Calculations on the removal of one surface atom as SiO(g) on 4H-SiC(000-1) with one H on each top C atom, after adsorbing 2.0 O per nm² (0.98 nm² cell) with r2SCAN+rVV10 (remark: not checked against measurements; a rebuilt layer, which a real surface needn't reach; an upper bound; on the hexagonally stacked one of this polytype's two terraces) yield an energy of removal at the most favourable site found, using surface ligands where any are needed of 4.98 eV. Calculations on CH<sub>2</sub> adsorbed on the Al-terminated NiAl(100) surface with rev-vdW-DF2 yield a minimum adsorbate–surface C–Al distance of 2.01 Å and a r(C–H) within the adsorbate of 1.10 Å.